Task: estimate the r²SCAN result for BaY2TiN4 [Cmcm].
Answer: energy separation between the two highest valence bands 0.19 eV

Task: estimate the r²SCAN result for Tl2UZrO6 [Fm-3m].
Answer: energy separation between the two highest valence bands 0.67 eV

Q: What does r²SCAN give for CaGa4S7 [Pmn21, #31]?
A: The energy separation between the two highest valence bands is 0.00 eV.

Q: What does r²SCAN give for C2CsO2 [C2/m, #12]?
A: The energy separation between the two highest valence bands is 0.49 eV.